| compound | symmetry | system | theory | remark | result | lab value |
|---|---|---|---|---|---|---|
| Al$_{5}$N$_{2}$PAs$_{2}$ | Cm | - | DFT-r2SCAN | - | crystal density 3.482 g/cm^3; mean nearest-neighbour distance 2.103 angstrom; unit cell dimension a 11.87 angstrom; unit-cell edge length b 3.604 angstrom; lattice constant c 8.901 angstrom; lattice parameter β (conventional cell) 120.6 deg | - |
| In$_{5}$GaAs$_{2}$P$_{4}$ | C2 | - | DFT-r2SCAN | - | crystal density 4.954 g/cm^3; mean nearest-neighbour distance 2.494 angstrom; unit cell dimension a 13.16 angstrom; unit-cell edge length b 5.900 angstrom; lattice constant c 8.349 angstrom; lattice parameter β (conventional cell) 108.4 deg | - |
| ZnTa$_{2}$Se$_{6}$ | P4$_{2}$/mnm | - | DFT-r2SCAN | - | crystal density 7.063 g/cm^3; mean nearest-neighbour distance 2.542 angstrom; unit cell dimension a 6.174 angstrom; lattice constant c 11.12 angstrom; average of the 3 shortest interatomic distances from the Se site 2.573 angstrom | - |
| Na2SrS2 | P-3m1 | - | DFT-r2SCAN | - | crystal density 2.666 g/cm^3; mean nearest-neighbour distance 2.814 angstrom; unit cell dimension a 4.431 angstrom; lattice constant c 7.242 angstrom; average of the 6 shortest interatomic distances from the Sr site 3.067 angstrom | - |
| HfAuCd$_{2}$ | F-43m | - | DFT-r2SCAN | doubtful | crystal density 12.84 g/cm^3 | - |
| AlTe | P6$_{3}$/mmc | - | r2SCAN+D3(BJ) | - | crystal density 5.206 g/cm^3; mean nearest-neighbour distance 2.915 angstrom; unit cell dimension a 4.008 angstrom; lattice constant c 7.090 angstrom; shortest interatomic distance involving Al 2.915 angstrom | - |
| Zn$_{5}$AgSi | P4/mmm | - | DFT-r2SCAN | - | crystal density 7.017 g/cm^3; mean nearest-neighbour distance 2.586 angstrom; unit cell dimension a 3.991 angstrom; lattice constant c 6.877 angstrom; Zn-site bond distance averaged over the first neighbor shell 2.675 angstrom | - |
| SrPt$_{3}$P | I4mm | - | DFT-r2SCAN | - | crystal density 12.77 g/cm^3; mean nearest-neighbour distance 2.460 angstrom; unit cell dimension a 4.133 angstrom; lattice constant c 10.72 angstrom; average of the 16 shortest interatomic distances from the Sr site 3.264 angstrom | - |
| MgZrRh | P4/nmm | - | DFT-r2SCAN | - | crystal density 6.645 g/cm^3; mean nearest-neighbour distance 2.767 angstrom; unit cell dimension a 3.275 angstrom; lattice constant c 10.18 angstrom; average of the 12 shortest interatomic distances from the Rh site 2.941 angstrom | - |
| CaSn$_{5}$Te$_{6}$ | C2/m | - | DFT-PBEsol | - | crystal density 6.175 g/cm^3; mean nearest-neighbour distance 3.146 angstrom; unit cell dimension a 7.721 angstrom; unit-cell edge length b 13.38 angstrom; lattice constant c 7.726 angstrom; lattice parameter β (conventional cell) 109.4 deg | - |
| B3As2N | Cmc21 | - | DFT-r2SCAN | - | crystal density 5.081 g/cm^3; mean nearest-neighbour distance 1.751 angstrom; unit cell dimension a 9.347 angstrom; unit-cell edge length b 5.359 angstrom; lattice constant c 5.122 angstrom; N–neighbour distance averaged over the 4 closest atoms 1.637 angstrom | - |
| CrB$_{3}$ | R-3m | - | DFT-r2SCAN | - | crystal density 4.437 g/cm^3; mean nearest-neighbour distance 1.827 angstrom; unit cell dimension a 5.128 angstrom; lattice constant c 8.325 angstrom; average of the 12 shortest interatomic distances from the Cr site 2.202 angstrom | - |
| In$_{3}$AlP$_{3}$As | R3m | - | DFT-r2SCAN | - | crystal density 4.474 g/cm^3; mean nearest-neighbour distance 2.497 angstrom; unit cell dimension a 4.132 angstrom; lattice constant c 40.61 angstrom; average of the 4 shortest interatomic distances from the Al site 2.449 angstrom | - |
| TaNb$_{2}$C$_{3}$ | P-62c | - | DFT-r2SCAN | - | crystal density 9.164 g/cm^3; mean nearest-neighbour distance 2.167 angstrom; unit cell dimension a 5.301 angstrom; lattice constant c 5.999 angstrom; Ta–neighbour distance averaged over the 3 closest atoms 2.200 angstrom; Nb–neighbour distance averaged over the 3 closest atoms 2.175 angstrom | - |
| LaCu$_{4}$In | F-43m | -2% (001) biaxial strain | DFT-r2SCAN | - | crystal density 8.592 g/cm^3; mean nearest-neighbour distance 2.661 angstrom; shortest bond length from La to its first coordination sphere 3.021 angstrom; largest La–ligand distance in the first coordination shell 3.172 angstrom; lattice strain Δd/d$_{0}$ of the (001) planes 2.458 % | - |
| CsInS$_{2}$ | I-4m2 | - | DFT-r2SCAN | - | crystal density 4.368 g/cm^3; mean nearest-neighbour distance 2.770 angstrom; unit cell dimension a 3.990 angstrom; lattice constant c 14.90 angstrom; average of the 8 shortest interatomic distances from the Cs site 3.592 angstrom | - |
| CoCrF$_{6}$ | R-3 | - | DFT-PBEsol | not the ground state | crystal density 3.897 g/cm^3; mean nearest-neighbour distance 1.871 angstrom; lattice constant c 13.16 angstrom; average of the 6 shortest interatomic distances from the Cr site 1.860 angstrom | - |
| Hg$_{4}$SSe$_{2}$Te | Amm2 | - | DFT-r2SCAN | - | crystal density 7.725 g/cm^3; mean nearest-neighbour distance 2.641 angstrom; unit cell dimension a 4.394 angstrom; unit-cell edge length b 8.806 angstrom; lattice constant c 12.45 angstrom; average of the 4 shortest interatomic distances from the Hg site 2.697 angstrom | - |
| Ba$_{3}$PCl$_{3}$ | Pm-3m | - | DFT-r2SCAN | - | crystal density 3.491 g/cm^3; mean nearest-neighbour distance 3.197 angstrom; unit cell dimension a 6.393 angstrom; average of the 6 shortest interatomic distances from the Ba site 3.197 angstrom | - |
| Rb$_{2}$ZrBr$_{6}$ | Fm-3m | - | DFT-HSE06 | - | crystal density 3.784 g/cm^3; mean nearest-neighbour distance 2.900 angstrom; unit cell dimension a 10.92 angstrom; Br-site bond distance averaged over the first neighbor shell 2.626 angstrom | - |
| TaTi$_{3}$C$_{2}$N$_{2}$ | P4/mmm | - | DFT-r2SCAN | - | crystal density 7.744 g/cm^3; mean nearest-neighbour distance 2.155 angstrom; unit cell dimension a 4.329 angstrom; lattice constant c 4.310 angstrom; average of the 6 shortest interatomic distances from the Ta site 2.161 angstrom | - |
| Ca2SiGeO6 | Fm-3m | - | DFT-r2SCAN | - | crystal density 4.726 g/cm^3; mean nearest-neighbour distance 1.950 angstrom; unit cell dimension a 7.301 angstrom; Si–neighbour distance averaged over the 6 closest atoms 1.781 angstrom; Ge–neighbour distance averaged over the 6 closest atoms 1.869 angstrom | - |
| γ-CuBr | F-43m | - | DFT-HSE06 | - | crystal density 5.053 g/cm^3; mean nearest-neighbour distance 2.483 angstrom; unit cell dimension a 5.734 angstrom; average of the 4 shortest interatomic distances from the Br site 2.483 angstrom | density = 5.17 g/cm³ (zincblende), a = 5.691 Å (zincblende) |
| PbCr$_{2}$I$_{6}$ | C2/m | - | r2SCAN+rVV10 | - | crystal density 5.447 g/cm^3; mean nearest-neighbour distance 2.840 angstrom; unit cell dimension a 17.57 angstrom; unit-cell edge length b 4.307 angstrom; lattice constant c 8.847 angstrom; lattice parameter β (conventional cell) 102.4 deg | - |